Computed values

With r2SCAN + T-matrix and Boltzmann transport, we obtain for Sb$_{\mathrm{C}}$ in 3C-silicon carbide (#216) (charge +1, no free-carrier scattering, 1e20 defects/cm³) (remark: this method missed its lab check on dopants that give free carriers; may not be converged in the phonon mesh) a κ$_{lat}$ at 300 K with the defects modeled as pure mass disorder of 193 W m⁻¹ K⁻¹.
Calculations on Sb$_{\mathrm{Ga}}$ in indium gallium zinc oxide (ZnInGaO$_{4}$) (#160) (ordered model, neutral, 1e20 defects/cm³) with PBEsol (partly with r2SCAN force constants) + T-matrix and Boltzmann transport (remark: the same calculation in r2SCAN missed its lab check; the real, disordered material conducts heat much less well) yield a 300 K lattice thermal conductivity k$_{⊥c}$ of 16.9 W m⁻¹ K⁻¹ and a lattice contribution to the thermal conductivity in the c direction at 300 K of 13.8 W m⁻¹ K⁻¹.
Calculations on W$_{\mathrm{C}}$ in diamond (carbon) (charge +1, 1 unpaired electron, no free-carrier scattering) with r2SCAN + T-matrix and Boltzmann transport (remark: this method missed its lab check on dopants that give free carriers; leaves out scattering by the defect's spin or reorientation; rough, as it's largely extrapolated to long waves; rough, as its electronic state depends on the k-points; the force constants are rough) yield a phonon heat conductivity for 1 × 10²¹ defects per cubic centimeter at 300 K of 61.0 W m⁻¹ K⁻¹.
With r2SCAN + T-matrix and Boltzmann transport, we obtain for Co$_{\mathrm{Al}}$ in α-alumina (charge -1, 3 unpaired electrons, no free-carrier scattering, averaged over directions) (remark: this method missed its lab check on dopants that give free carriers; the defect's scattering is probably a little low; leaves out scattering by the defect's spin or reorientation) a lattice thermal conductivity κ$_{L}$ (300 K, 1e17 defects/cm³) of 39.5 W m⁻¹ K⁻¹, a κ$_{L}$ at 300 K with 1 × 10¹⁸ defects/cm³ of 39.4 W m⁻¹ K⁻¹, a lattice thermal conductivity at 300 K for a defect concentration of 1 × 10¹⁹ cm⁻³ of 38.5 W m⁻¹ K⁻¹, a κ$_{L}$ at 300 K with 1 × 10²⁰ defects/cm³ of 32.7 W m⁻¹ K⁻¹ and a phonon heat conductivity for 1 × 10²¹ defects per cubic centimeter at 300 K of 19.8 W m⁻¹ K⁻¹.
With r2SCAN + T-matrix and Boltzmann transport, we obtain for Pb on Al's site in wurtzite AlN (P63mc) (charge +1, no free-carrier scattering, 1e20 defects/cm³, averaged over directions) (remark: this method missed its lab check on dopants that give free carriers; the defect's scattering is probably a little low) a κ$_{ph}$ at 300 K for a 20 nm phonon-boundary scattering length of 29.3 W m⁻¹ K⁻¹, a κ$_{ph}$ at 300 K for a 100 nm phonon-boundary scattering length of 60.4 W m⁻¹ K⁻¹ and a κ$_{ph}$ at 300 K for a 1000 nm phonon-boundary scattering length of 88.0 W m⁻¹ K⁻¹.